Calculated properties

crystal & space group & system & method & workfunction [eV] \\
\hline
Rh$_{3}$Zr$_{2}$Hf & - & (001)-oriented film, about 15 Å thick (on the ordered crystal's own axes), with Ni for the outermost Rh & HSE06 & 3.51 \\
Sc6Zr2Ag & - & (10-10) film, about 15 Å thick (on the ordered crystal's own axes), with Lu for the outermost Sc & HSE06 & 3.61 \\
(11-20)-oriented NiAgS$_{2}$ surface & P6$_{3}$/mmc & 8.3 Å film & HSE06 & 5.13 \\
Y2PTe & R-3m & (11-20) surface, 4.1 Å film & LDA & 3.37 \\